Simulation summary

crystal & symmetry & method & theoretical energy band gap [eV] \\
\hline
Ti3Ni7P4 & C2/m & hybrid DFT (HSE06) & 0.00 \\
Bi2MgNiO6 & P21/c & hybrid DFT (HSE06) & 0.61 \\
SrSn(IO3)6 & R-3 & DFT (r2SCAN) & 3.60 \\
AgBeF3 & C2/c & DFT (r2SCAN) & 2.68 \\
NaUF6 & Fm-3m & hybrid DFT (HSE06) & 4.35 \\
Rb5Ti2F12 & P1 & hybrid DFT (HSE06) & 1.47 \\
Ba3Se2Br2 & C2/m & hybrid DFT (HSE06) & 3.48 \\
K2CdCr2O8·2H2O & P-1 & hybrid DFT (HSE06) & 4.14 \\